crystal, space group, system, functional, result
Sr₂Fe₂OSe₂F₂(100) surface, I4/mmm, 6.0 Å film, DFT (PBEsol), nearest-neighbor distance averaged over all atoms 2.282 angstrom; extent of the slab's atomic coordinates along the surface normal 5.667 angstrom; smallest interatomic separation 1.916 angstrom
Mg₁₄InBi, P4/mmm, "neutral magnesium vacancy (V_Mg) (site 1 of 5), 32-atom cell", hybrid DFT (HSE06), DOS within ~0.4 eV of E_F 0.340 states/eV per atom